{"compound": "Al2S3", "space_group": "Cc, No. 9", "method": "r²SCAN", "crystal density [g cm⁻³]": 2.28, "energy relative to competing phases [meV/atom]": -67, "cohesive energy per atom [eV/atom]": 4.45, "experiment": "Al2S3 (P61): cohesive energy = 4.59 eV per atom (heats of formation); Al2S3 (wurtzite): density = 2550 kg/m³"}
{"compound": "InAs7Se12", "space_group": "Pc", "method": "r²SCAN+rVV10", "crystal density [g cm⁻³]": 5.25, "cohesive energy per atom [eV/atom]": 2.99}
{"compound": "Ir3RuO8", "space_group": "Immm, No. 71", "method": "r²SCAN", "crystal density [g cm⁻³]": 10.55, "energy relative to competing phases [meV/atom]": -1, "cohesive energy per atom [eV/atom]": 5.22, "total DOS at the Fermi energy [per eV per atom]": 0.42}
{"compound": "La5Ca", "space_group": "P-3m1, No. 164", "method": "r²SCAN", "crystal density [g cm⁻³]": 5.17, "cohesive energy per atom [eV/atom]": 3.61, "total DOS at the Fermi energy [per eV per atom]": 1.36}
{"compound": "Na7CN2", "space_group": "R-3m, No. 166", "method": "r²SCAN", "crystal density [g cm⁻³]": 1.19, "energy relative to competing phases [meV/atom]": 39, "cohesive energy per atom [eV/atom]": 2.72, "total DOS at the Fermi energy [per eV per atom]": 0.25}
{"compound": "ReTa4Si3", "space_group": "I4/mcm, No. 140", "method": "r²SCAN", "crystal density [g cm⁻³]": 13.51, "energy relative to competing phases [meV/atom]": 32, "cohesive energy per atom [eV/atom]": 7.26, "total DOS at the Fermi energy [per eV per atom]": 0.52}
{"compound": "La3BiO7", "space_group": "Cmcm", "method": "r²SCAN", "crystal density [g cm⁻³]": 6.96, "energy relative to competing phases [meV/atom]": -62, "cohesive energy per atom [eV/atom]": 6.02}
{"compound": "Ag3Mg", "space_group": "Pmmn, No. 59", "method": "r²SCAN", "crystal density [g cm⁻³]": 8.28, "energy relative to competing phases [meV/atom]": -7, "cohesive energy per atom [eV/atom]": 2.71, "total DOS at the Fermi energy [per eV per atom]": 0.26}
{"compound": "SnSc2S5", "space_group": "C2/m, No. 12", "method": "r²SCAN", "crystal density [g cm⁻³]": 3.33, "energy relative to competing phases [meV/atom]": 47, "cohesive energy per atom [eV/atom]": 4.77}
{"compound": "FeBeSiO4", "space_group": "R-3, No. 148", "method": "r²SCAN+U", "crystal density [g cm⁻³]": 3.52, "energy relative to competing phases [meV/atom]": 33}
{"compound": "rocksalt MgS", "method": "r²SCAN", "crystal density [g cm⁻³]": 2.66, "energy relative to competing phases [meV/atom]": -842, "cohesive energy per atom [eV/atom]": 4.01, "experiment": "density = 2.66 g/cm³ (NaCl type), cohesive energy = 185 kcal/mol (six-coordinate structure)"}
{"compound": "GeNb9O9Cl20F", "space_group": "Cm, No. 8", "method": "r²SCAN", "crystal density [g cm⁻³]": 3.38, "energy relative to competing phases [meV/atom]": 24, "cohesive energy per atom [eV/atom]": 4.86}